DFT results

## NbO₆RhRu in P3̄1c
DFT (r2SCAN) results
nearest neighbours (Ru–O): 1.97 Å
nearest neighbours (Nb–O): 1.99 Å
nearest neighbours (Rh–O): 2.05 Å

## Cl₆Cs₂HgPt in I4/mmm
r2SCAN+rVV10 results
nearest neighbours (Pt–Cl): 2.31 Å
nearest neighbours (Hg–Cl): 2.35 Å
nearest neighbours (Cs–Cl): 3.72 Å

## Ca3Al2(SeO3)6 in R-3c
DFT (r2SCAN) results
nearest neighbours (Se–O): 1.66 Å
nearest neighbours (Al–O): 1.90 Å
nearest neighbours (Ca–O): 2.44 Å

## Cl₄GdLa₃O₄ in Pmm2
DFT (r2SCAN) results
nearest neighbours (Gd–O): 2.27 Å
nearest neighbours (La–O): 2.38 Å
nearest neighbours (La–Cl): 3.14 Å

## Ba₆O₈Pu in Fm3̄m
r2SCAN+U results
nearest neighbours (Pu–O): 2.27 Å
nearest neighbours (Ba–O): 2.73 Å

## AgS₇SnY₃ in P6₃
DFT (r2SCAN) results
nearest neighbours (Sn–S): 2.39 Å
nearest neighbours (Ag–S): 2.52 Å
nearest neighbours (Y–S): 2.72 Å

## AuPdTa₃ in I4mm
DFT (r2SCAN) results
nearest neighbours (Ta–Pd): 2.74 Å
nearest neighbours (Ta–Au): 2.81 Å
nearest neighbours (Ta–Ta): 2.83 Å

## HfScZr₂ in R3m
DFT (r2SCAN) results
nearest neighbours (Hf–Zr): 3.14 Å
nearest neighbours (Sc–Sc): 3.22 Å